GaAs, H_i-Sn_Ga pair, charge +1, spin 1/2, about C3v symmetry, nucleus: As with 4 Ga at 2.45 Å, 6.22 Å from the atom with the most spin, mean of 3 alike; DD-PBE0 on HSE06 geometries (remark: this charge is never the stable one); C_Q(⁷⁵As): 7.44 MHz; spin-up minus spin-down electron count in the atom's Voronoi cell: 0.020 electrons